{"formula": "SnCdSSe", "case": "free-standing 2D crystal, biaxial in-plane strain ε = +1.6%", "xc": "SCAN", "remark": "doubtful", "ionization energy [eV]": 4.6}
{"formula": "InTe (indium monotelluride)", "case": "free-standing 2D crystal", "xc": "PBE+D3(BJ)", "ionization energy [eV]": 5.5}